At the HSE06 ΔSCF on r2SCAN+rVV10 geometries level, a C atom (bonded to N and 3 C; one of 2 alike) of intact adsorbed Mo(NtBu)2(NMe2)2 on hydroxylated monoclinic HfO2(-111) surface (2.3 terminal OH/nm², 2.3 bridging OH/nm²) (coverage 0.57 per nm²) (remark: its lab check passed, but had no case like this) shows a C 1s core-level binding energy (CLBE, from the surface's pre-adsorption vacuum level, aligned to one measured peak) of 291.04 eV. At the HSE06 ΔSCF on r2SCAN+rVV10 geometries level, a C atom (in C6H17HfN2O; bonded to 2 H, N and C; one of 2 alike) of the adsorbed product of the step O-Hf(NEtMe)3* + H2O → O-Hf(NEtMe)2(OH)* + HNEtMe (earlier: Hf(NEtMe)4 binds at O-H and loses NEtMe as HNEtMe) on hydroxylated (-111) surface of monoclinic ZrO2 with 4.5 bridging OH groups per nm² (coverage 0.75 per nm²) (remark: its lab check passed, but had no case like this; the product may have lower forms) shows a C 1s core-level binding energy (CLBE, from the surface's pre-adsorption vacuum level, aligned to one measured peak) of 290.37 eV. At the PBEsol ΔSCF on r2SCAN+rVV10 geometries level, a C atom (in a molecule with no bond to the surface; bonded to 3 H and Si; one of 3 alike) of intact adsorbed SiMe3(OH) on α-cristobalite SiO2(101) with 4.9 single silanols per nm² (coverage 0.61 per nm²) (remark: its lab check passed, but had no case like this) shows a C 1s core-level binding energy (CLBE, from the surface's pre-adsorption vacuum level, aligned to one measured peak) of 289.99 eV. According to PBEsol ΔSCF on r2SCAN+rVV10 geometries, a C atom (bonded to 2 H, C and S) of intact adsorbed EtSH on clean amorphous Al2O3 (coverage 0.90 per nm²) (remark: its lab check passed, but had no case like this; one small patch, and a learned potential made the glass; at best metastable, as a reacted form is lower) has a C 1s core-level binding energy (CLBE, from the surface's pre-adsorption vacuum level, aligned to one measured peak) of 291.79 eV.